Simulation summary

At the PET-OMat-S (machine-learned potential) level, zircon-type LuPO4 (#141) (+3% [001] uniaxial strain, lateral dimensions fixed) shows a strain energy of 11.27 meV per atom and a uniaxial tensile stress (negative in compression) of 9.886 GPa. At the vdW-DF-cx level, WMoS4 (P-6m2) (+1.5% biaxial strain in the (0001) plane) shows a strain energy of 6.702 meV per atom and an average in-plane stress (σ_xx + σ_yy)/2 (tensile > 0) of 4.154 GPa. According to MS-B86bl, FrLiHgS2 (#119) (+2.25% shear deformation between [110] and [001]) has a strain energy of 0.341 meV per atom and a shearing stress (τ) of 0.207 GPa. According to r2SCAN, Mg3Te2S (#9) (biaxially strained by +1.5% in the (001) plane, cell otherwise fixed) has a strain energy of 4.159 meV per atom and an average in-plane stress (σ_xx + σ_yy)/2 (tensile > 0) of 1.457 GPa. According to PET-MAD-S 1.6 (machine-learned potential), β-LiAl (Fd-3m) (+2.25% biaxial strain in the (110) plane) has a strain energy of 5.524 meV per atom and an average in-plane stress (σ_xx + σ_yy)/2 (tensile > 0) of 2.415 GPa. According to PET-MAD-S 1.6 (machine-learned potential), Ge2STe (Cm) (+0.5% biaxial strain in the (001) plane) (remark: doubtful: it relaxed to a cell whose proportions differ from the given one's by over 8%) has a strain energy of 0.202 meV per atom and an average in-plane stress (σ_xx + σ_yy)/2 (tensile > 0) of 0.233 GPa. According to r2SCAN, CdHgSeTe (#160) ((0001) in-plane biaxial strain of +1%) has a strain energy of 1.536 meV per atom and an average in-plane stress (σ_xx + σ_yy)/2 (tensile > 0) of 0.756 GPa. According to PBEsol, Na3TeF (#221) (ε_[111] = +1.2%, uniaxial) has a strain energy of 0.466 meV per atom and a uniaxial tensile stress (negative in compression) of 0.610 GPa. According to SevenNet-0 (machine-learned potential), Pb3Sn3Se2Te4 (#12) ((010) in-plane biaxial strain of -3%) has a strain energy of 13.10 meV per atom and an average in-plane stress (σ_xx + σ_yy)/2 (tensile > 0) of -2.213 GPa. At the r2SCAN level, GaAl2PAs2 (#119) ((001) in-plane biaxial strain of +2.4%) shows a strain energy of 9.577 meV per atom and an average in-plane stress (σ_xx + σ_yy)/2 (tensile > 0) of 2.860 GPa. At the r2SCAN+D4 level, BaSrCu2S2F2 (#99) (+2.4% shear deformation between [110] and [001]) shows a strain energy of 1.313 meV per atom and a shearing stress (τ) of 0.993 GPa. According to PBEsol, chalcopyrite BeSiN2 ((110) in-plane biaxial strain of +1%) has a strain energy of 2.816 meV per atom and an average in-plane stress (σ_xx + σ_yy)/2 (tensile > 0) of 5.514 GPa. According to PBEsol, K4H2ClBr (#10) ((001) in-plane biaxial strain of +3%) has a strain energy of 3.807 meV per atom and an average in-plane stress (σ_xx + σ_yy)/2 (tensile > 0) of 0.707 GPa. At the PBEsol level, InAl3P2Sb2 (#8) ((001) in-plane biaxial strain of -2%) shows a strain energy of 7.114 meV per atom and an average in-plane stress (σ_xx + σ_yy)/2 (tensile > 0) of -2.266 GPa. At the SevenNet-l3i5 (machine-learned potential) level, zincblende SiGe (ε_[110] = +0.75%, uniaxial) shows a strain energy of 0.406 meV per atom and a uniaxial tensile stress (negative in compression) of 0.790 GPa. According to PET-OMAD-S+D3(BJ) (machine-learned potential), 4H-SiC (P63mc) (+2.4% uniaxial strain along [11-20]) has a strain energy of 7.973 meV per atom and a uniaxial tensile stress (negative in compression) of 10.29 GPa. According to PBEsol, CrSi2 (#70) (biaxially strained by +3% in the (001) plane, cell otherwise fixed) has a strain energy of 27.48 meV per atom and an average in-plane stress (σ_xx + σ_yy)/2 (tensile > 0) of 11.65 GPa. According to TPSS, Ti2Pt2GeSi (P-4m2) (+1.2% biaxial strain in the (001) plane) has a strain energy of 1.831 meV per atom and an average in-plane stress (σ_xx + σ_yy)/2 (tensile > 0) of 2.195 GPa. At the PBEsol level, rocksaline MgMoN2 (ε_[0001] = -2%, uniaxial) shows a strain energy of 6.401 meV per atom and a uniaxial tensile stress (negative in compression) of -10.56 GPa. At the LDA level, chalcopyrite-type CuPN2 ((110) in-plane biaxial strain of -0.8%) shows a strain energy of 1.747 meV per atom and an average in-plane stress (σ_xx + σ_yy)/2 (tensile > 0) of -3.792 GPa. At the LAK level, wurtzite MgTe (#186) (biaxially strained by +3% in the (0001) plane, cell otherwise fixed) shows a strain energy of 15.90 meV per atom and an average in-plane stress (σ_xx + σ_yy)/2 (tensile > 0) of 2.309 GPa. At the PBEsol level, Pb3Sn2S2Se3 (#160) ((11-20) in-plane biaxial strain of -1.5%) shows a strain energy of 4.075 meV per atom and an average in-plane stress (σ_xx + σ_yy)/2 (tensile > 0) of -1.679 GPa. According to PBEsol, Ca2MgPAs (#36) ((010) in-plane biaxial strain of +1.6%) has a strain energy of 3.677 meV per atom and an average in-plane stress (σ_xx + σ_yy)/2 (tensile > 0) of 1.514 GPa. According to GFN1-xTB (tight binding), wurtzite GaN (#186) (+4.5% shear deformation between [1-100] and [11-20]) has a strain energy of 4.530 meV per atom and a shearing stress (τ) of 2.483 GPa.